1. PbSiC in P-3m1: HSE12s lowest optical phonon at the zone centre (negative if imaginary) -27.70 cm⁻¹
2. ordered Ta0.5Nb1.5Ni in Amm2, -0.8% biaxial strain in the (100) plane: r2SCAN+SOC computed band gap 0.00 eV
3. ordered In0.75Al0.25P in R3m, +1.5% shear strain between [11-20] and [0001]: PBEsol lowest optical phonon at the zone centre (negative if imaginary) 44.05 cm⁻¹
4. Pt2AgB in P-3m1: PBEsol bulk modulus 175 GPa
5. metallic silver in Fm-3m, +2% uniaxial strain along [110], other dimensions held: SCC-DFTB (tight binding) density of states within about 0.2 eV of the Fermi level 0.343 states/eV per atom, mean Fermi velocity 11.58 10⁵ m/s, energy relative to the unstrained cell 3.257 meV/atom, uniaxial stress, positive in tension 2.680 GPa
6. Ag3LiS2 in R-3m: SCAN+rVV10 formation energy -0.36 eV per atom
7. MgGa in Cmmm: r²SCAN density 4.212 g/cm³, mean distance to the nearest neighbour 2.760 Å, lattice constant a 6.276 Å, lattice constant b 7.678 Å, lattice constant c 3.077 Å, mean distance from the Ga site to its 11 nearest neighbours 2.936 Å
8. Mg5HgS2Se2Te2 in P1: PBEsol (remark: doubtful) hole mass (harmonic mean over directions) 0.708 m_e
9. Ca3Ga2As4 in C2/c: r²SCAN volume 24.3 Å³ per atom
10. AlZr2Ti in P4/mmm: PET-MAD-S 1.6 (machine-learned potential) formation energy -0.19 eV per atom
11. Zr2Ag3Ge in Pmm2: r2SCAN+SOC density of states within about 0.2 eV of the Fermi level 0.384 states/eV per atom
12. PdCuSc2 in Fm-3m: LDA density of states within about 0.2 eV of the Fermi level 0.715 states/eV per atom, mean Fermi velocity 4.890 10⁵ m/s